Simulation summary

HSE06 run on SiGe (C2), As substituting for Ge (site 2 of 3), 1 in 15 (remark: doubtful: it includes the strain energy of another functional's geometry) finished: substitution energy = 0.7 eV
r2SCAN run on NbW₄CN₄ (P3m1, #156), O substitutional on N (site 2 of 4), 1/16 substitution finished: lattice constant a = 2.896 Å, lattice constant c = 14.46 Å, mean distance from the doped site to its 6 nearest neighbours = 2.338 Å, change in volume per atom = 1.071 %
HSE06 run on BaZnSe₂ (Pnma, #62) finished: calculated band gap = 2.9 eV
MACE-MPA-0 (machine-learned potential) run on NbTaW₇ (Fmm2, #42) finished: transverse speed of sound in a polycrystal = 2.762 km/s, elastic Debye temperature = 362.1 K